Calculated properties

[r2SCAN+rVV10 shifted to the HSE06 gap] HgCs2GeTe4 (I-42m): computed energy difference ΔE (absorption onset minus band gap) = 0.61 eV, direct absorption onset at α = 10 μm⁻¹ = 2.18 eV, α_dir(589 nm) = 7.7 per μm, ideal solar conversion efficiency of a 0.5 micron thick PV cell without phonon-assisted absorption = 17.3 %
[r2SCAN+rVV10] C12H13BN8 (P21): Pugh's ratio B/G = 1.93, vl = 4.06 km/s, transverse speed of sound = 2.25 km/s, Debye velocity = 2.51 km/s, θ_Debye = 355 K, theoretical minimum κL = 1.1 W/(m·K)
[r2SCAN+rVV10] BiCa (P6_3/mmc): interband contribution to ε2 at 0.5 eV = 0.40, interband contribution to ε2 at 0.75 eV = 0.05, interband contribution to ε2 at 1 eV = 0.10, interband contribution to ε2 at 1.25 eV = 0.13, interband contribution to ε2 at 1.5 eV = 0.16, interband contribution to ε2 at 2 eV = 0.51
[DFT (r2SCAN)] In3PdK3O8 (R-3m): computed smallest direct gap = 2.30 eV
[DFT (r2SCAN)] ordered Cs0.5Rb0.5ReO4 (R-3m): cesium 5p occupation number per atom = 6.0, mean energy of the filled cesium 5p states measured from the valence band edge = -5.15 eV, rubidium 4p occupation number per atom = 6.0, mean energy of the filled rubidium 4p states measured from the valence band edge = -7.46 eV, rhenium 5d occupation number per atom = 3.9, mean energy of the filled rhenium 5d states measured from the valence band edge = -3.70 eV
[DFT (r2SCAN)] K3Na(SO3)2 (P-3m1): heat of formation = -1.87 eV/atom
[hybrid DFT (HSE06)] Ca6GeSi2 (Immm): computed electronic band gap = 0.00 eV
[r2SCAN+rVV10] AgCsB2Cl8 (P-3): valence-band separation Ev1 − Ev2 = 0.01 eV
[DFT (r2SCAN)] Th2CuSi3 (P-6m2): intensity reflection coefficient at 450 nm = 58 %, intensity reflection coefficient at 550 nm = 56 %, intensity reflection coefficient at 633 nm = 57 %, intensity reflection coefficient at 650 nm = 57 %
[r2SCAN+rVV10] CuGdRbSe3 (Cmcm): minimum copper–selenium bond distance d_min = 2.41 angstrom, minimum gadolinium–selenium bond distance d_min = 2.84 angstrom, minimum rubidium–selenium bond distance d_min = 3.44 angstrom
[DFT (r2SCAN)] FeSbS (Pbca): ⟨V_Bader⟩(Fe) = 10.8 Å^3, ⟨V_Bader⟩(Sb) = 20.9 Å^3, ⟨V_Bader⟩(S) = 17.3 Å^3
[DFT (r2SCAN)] Co5Fe3 (Fmmm): DOS(EF) = 0.58 per eV per atom
[hybrid DFT (HSE06)] Ag2SrF6 (P2_1/m): computed electronic band gap = 2.88 eV
[r2SCAN+rVV10] InCuY2Te4 (Cmcm): elastic stiffness constant C44 = 11.9 GPa, elastic stiffness constant C55 = 20.8 GPa, elastic stiffness constant C66 = 35.9 GPa
[r2SCAN+rVV10] CeCa2Tl3Se6 (C2/m): selenium 4p occupation number per atom = 4.7, occupied Se 4p band center relative to the Fermi level = -1.65 eV
[DFT (r2SCAN)] Hf2V2C3 (C2/m): interband contribution to ε2 at 0.5 eV = 36, interband contribution to ε2 at 0.75 eV = 38, interband contribution to ε2 at 1 eV = 33, interband contribution to ε2 at 1.25 eV = 26, interband contribution to ε2 at 1.5 eV = 22, interband contribution to ε2 at 2 eV = 17
[hybrid DFT (HSE06)] ordered Hg0.25Cd0.75F2 (Pm-3m): computed smallest direct gap = 4.31 eV, computed Eg (with SOC) = 4.03 eV, computed smallest direct gap including spin–orbit coupling (SOC) = 4.03 eV
[DFT (r2SCAN)] AuPtMg3 (Fmmm): DOS at the Fermi level (SOC included) = 0.36 per eV per atom
[DFT (r2SCAN)] RhNb4Ta5 (P4/mmm): Vzz at the Rh nucleus = -11.3 ×10²¹ V/m², EFG asymmetry parameter η at the Rh site = 0.00
[r2SCAN+rVV10] C6H7NO3 (P2_1/m): heat of formation = -0.30 eV/atom
[DFT (r2SCAN)] AlKP (C2/m): effective electron mass in the b direction = 0.38 m_e, effective electron mass at 5° to the a direction = 0.39 m_e, electron effective mass at 5° from the normal to the ab plane = 2.7 m_e
[r2SCAN+rVV10] C20H24N2O14Rb2 (P-1): ⟨V_Bader⟩(Rb) = 26.4 Å^3, ⟨V_Bader⟩(C) = 8.0 Å^3, ⟨V_Bader⟩(O) = 18.2 Å^3, ⟨V_Bader⟩(N) = 10.7 Å^3, ⟨V_Bader⟩(H) = 3.8 Å^3
[r2SCAN+U] CoZnCuF6 (C2/c): distance to the convex hull = 49 meV/atom, mass per unit volume = 4.89 g/cc
[DFT (r2SCAN)] Mg3Pd2Al (Fd-3m): interband contribution to ε2 at 3 eV = 10, interband contribution to ε2 at 5 eV = 3.7
[r2SCAN+rVV10] VNb5Fe2Se20 (Pm): magnetization M = 0.00 Bohr magnetons per atom
[r2SCAN+rVV10] SnMnTe2 (R-3m): occupied Te 5s band center relative to the Fermi level = -12.12 eV, tellurium 5p occupation number per atom = 4.6, occupied Te 5p band center relative to the Fermi level = -3.61 eV
[r2SCAN+rVV10] Hf2RbBr9 (P2/c): shear modulus μ = 8.0 GPa, Young's modulus = 20.0 GPa, Poisson coefficient = 0.26, mass per unit volume = 4.97 g/cc, K = 13.6 GPa, universal anisotropy index (5G_V/GR + KV/KR − 6) = 0.39
[r2SCAN+U] Y2BiFeO7 (Imma): mean net atomic charge of Y from Bader analysis = 2.28 e, mean net atomic charge of Bi from Bader analysis = 2.60 e, mean net atomic charge of Fe from Bader analysis = 1.95 e, mean net atomic charge of O from Bader analysis = -1.30 e
[r2SCAN+rVV10] Ag3NaBr4 (I-42m): mh (∥ ab) = 1.5 m_e, hole effective mass along c = 1.6 m_e
[DFT (r2SCAN)] CdBa3Si2O8 (P-3m1): m*_DOS (electrons) = 0.46 m_e, electron effective density of states (Nc) at 300 K = 7.9e+18 per cm³, E_CB2 − E_CB1 = 0.93 eV, hole eff. mass = 3.8 m_e, effective hole mass for density of states calculations = 15 m_e, effective valence band density of states (300 K) = 1.4e+21 per cm³
[DFT (r2SCAN)] Zn2AuMg3Y3 (P-62m): CIELAB lightness = 85, redness (a*) = -3, color parameter b* = 12, CIELAB chroma = 12
[r2SCAN+rVV10] tellurium(IV) fluoride (P2_12_12_1): m*_DOS (electrons) = 4.5 m_e, electron effective density of states (Nc) at 300 K = 2.4e+20 per cm³, E_CB2 − E_CB1 = 0.00 eV, hole eff. mass = 2.1 m_e, effective hole mass for density of states calculations = 3.4 m_e, effective valence band density of states (300 K) = 1.6e+20 per cm³